NaLi2NpO4 (space group Cm) by r2SCAN shifted to the HSE06 gap -> n∞ 1.89, ε∞ 3.59, optical constant n at 589 nm 1.93, birefringence in the long-wavelength limit 0.121, refractive-index anisotropy at 589 nm 0.118, Abbe's number 33
PtGeAs (space group Pbca, no. 61) by r2SCAN shifted to the HSE06 gap + SOC -> n∞ 5.17, ε∞ 26.8, optical constant n at 589 nm 4.45, birefringence in the long-wavelength limit 0.470, refractive-index anisotropy at 589 nm 0.050, energy at which direct absorption first reaches 1 per micrometre 0.80 eV
I2Cl (space group C2, no. 5) by r2SCAN+rVV10 shifted to the HSE06 gap -> n∞ 2.53, ε∞ 6.39, optical constant n at 589 nm 3.00, birefringence in the long-wavelength limit 1.049, refractive-index anisotropy at 589 nm 1.583, energy at which direct absorption first reaches 1 per micrometre 2.43 eV
CrV2O6 (space group P-1, no. 2) by r2SCAN+U shifted to the HSE06 gap -> n∞ 2.21, ε∞ 4.89, optical constant n at 589 nm 2.33, birefringence in the long-wavelength limit 0.138, refractive-index anisotropy at 589 nm 0.152, Abbe's number 10
La6O8Se (space group R-3, no. 148) by r2SCAN shifted to the HSE06 gap -> n∞ 2.10, ε∞ 4.41, optical constant n at 589 nm 2.15, birefringence in the long-wavelength limit 0.024, refractive-index anisotropy at 589 nm 0.025, Abbe's number 29
BaCuF5 (space group Immm, no. 71) by r2SCAN shifted to the HSE06 gap -> n∞ 1.69, ε∞ 2.87, optical constant n at 589 nm 1.74, birefringence in the long-wavelength limit 0.297, refractive-index anisotropy at 589 nm 0.355, energy at which direct absorption first reaches 1 per micrometre 3.74 eV
Cu2MgMn3O8 (space group P4332, no. 212) by r2SCAN+U shifted to the HSE06 gap -> n∞ 3.65, ε∞ 13.3, optical constant n at 589 nm 1.98, energy at which direct absorption first reaches 1 per micrometre 1.05 eV, calculated optical absorption onset relative to Eg 0.23 eV, energy at which direct absorption first reaches 10 per micrometre 1.20 eV
Ba2LaV3O11 (space group P21/c, no. 14) by r2SCAN shifted to the HSE06 gap -> n∞ 1.96, ε∞ 3.83, optical constant n at 589 nm 2.00, birefringence in the long-wavelength limit 0.060, refractive-index anisotropy at 589 nm 0.065, Abbe's number 30
NaAlTi3O8 (space group Cm, no. 8) by r2SCAN shifted to the HSE06 gap -> n∞ 2.11, ε∞ 4.46, optical constant n at 589 nm 2.18, birefringence in the long-wavelength limit 0.062, refractive-index anisotropy at 589 nm 0.066, Abbe's number 24
Rb2UOCl5 (space group I4mm) by r2SCAN+U shifted to the HSE06 gap -> n∞ 1.68, ε∞ 2.82, optical constant n at 589 nm 1.70, birefringence in the long-wavelength limit 0.028, refractive-index anisotropy at 589 nm 0.027, Abbe's number 37
C13H13AgN2O2S (space group P-1, no. 2) by r2SCAN+rVV10 shifted to the HSE06 gap -> n∞ 1.80, ε∞ 3.23, optical constant n at 589 nm 1.84, birefringence in the long-wavelength limit 0.262, refractive-index anisotropy at 589 nm 0.294, Abbe's number 24
ScTiTaO6 (space group P42nm) by r2SCAN shifted to the HSE06 gap -> n∞ 2.22, ε∞ 4.91, optical constant n at 589 nm 2.29, birefringence in the long-wavelength limit 0.114, refractive-index anisotropy at 589 nm 0.118, Abbe's number 23